Simulation summary

Compound  Space group  Functional  Calculated E_CBM − E_VBM over the mesh k-points only (may exceed the true Eg, taken as 0 if below 0.1 eV) [eV]
GdMgCsS₃  Cmcm  PBE+U  2.91